Simulation summary

crystal, symmetry, case, functional, result
Ti2MoAl3, -, "film, in (100) orientation,, about 8 Å thick (on the ordered crystal's own axes), with Ga for the outermost Al", PBEsol, average DOS within approximately ±0.2 eV of the Fermi level 0.570 states/eV per atom
La5AlSe8, "I-4, tetragonal", "neutral Va_Se defect (site 2 of 2), 28-atom cell", PBEsol, average nearest-neighbor outward relaxation at the defect site -0.008 Å; maximum host-atom displacement Δr_max 0.199 Å